Q: What does r2SCAN molecular dynamics give for the recoil ejection of Si(CH3)3 from the surface of trimethylsilylated amorphous SiO2 (2.1 OSiMe3 and 2.1 OH per nm²) (1.45 nm² cell, 0 K, one simulation of a 11.59 eV kick along the outward normal to the whole Si(CH3)3 unit, which is anchored by 1 Si-O bond and whose Si sits 2.09 Å below the top atom) (remark: a learned potential made the glass)?
A: The magnetic moment enclosed by the atom-centred spheres of the Si(CH3)3 at a simulation time of 104.8 fs is 0.00 μB and the magnetic moment enclosed by the atom-centred spheres of the Si(CH3)3 at a simulation time of 133.3 fs is 0.19 μB.